Computed values

Au1 Fe1 P1 Sr1 (P4/nmm); r2SCAN; plasma frequency: 2.60 eV; rms Fermi velocity: 3.94 ×10⁵ m/s; resistivity times mean free path: 34.5 ×10⁻¹⁶ Ω m²; lowest plasma frequency: 1.26 eV; highest plasma frequency: 3.06 eV; resistivity times mean free path along best axis: 26.0 ×10⁻¹⁶ Ω m²
AgZn6Ga12 (R-3); r2SCAN; width of hyperbolic range: 0.00 eV; mean interband ε2 from 800 to 2500 nm: 102
Sr6Al7O16 (I-43d); r2SCAN; states at the Fermi level: 0.081 per eV per atom
Co1 Mo1 Nb2 (P4/mmm); r2SCAN; reflectance (450 nm): 60 %; reflectance (550 nm): 63 %; reflectance (633 nm): 64 %; reflectance (650 nm): 64 %
Au1 H6 Na1 Si1 (P1); r2SCAN+rVV10; electron mass within layers: 0.50 m_e; electron density of states mass: 0.81 m_e; effective density of conduction states at 300 K: 1.8e+19 per cm³; distance to the next conduction band: 0.67 eV; hole mass: 1.3 m_e; hole mass within layers: 2.7 m_e
Zr3AgC (Cmcm); r2SCAN; field gradient Vzz (Ag): 7.83 ×10²¹ V/m²; field gradient's asymmetry (Ag): 0.42; field gradient Vzz (C): 0.41 ×10²¹ V/m²; field gradient's asymmetry (C): 0.16
Ag2 Ba1 Pt1 (R3m); r2SCAN; interband ε2 (3 eV): 7.7; interband ε2 (5 eV): 3.8
Ce1 La3 O6 (R-3); HSE06; calculated band gap: 2.30 eV
La2HfRh4As3 (P-4m2); r2SCAN; mean interband ε2 from 800 to 2500 nm: 23
Ac2 Pu1 Se6 Tl3 (C2/m); r2SCAN+rVV10; energy above hull: 26 meV/atom; cohesive energy: 4.44 eV/atom; density: 7.60 g/cm³
Mo1 Nb6 Ru1 (I4/mmm); r2SCAN; nearest neighbours (Nb–Mo): 2.78 Å; nearest neighbours (Nb–Ru): 2.78 Å; nearest neighbours (Nb–Nb): 2.83 Å
Cu1 Ni2 Rh1 (Cm); r2SCAN; mean Bader charge (Ni): 0.09 e; mean Bader charge (Rh): -0.29 e; mean Bader charge (Cu): 0.11 e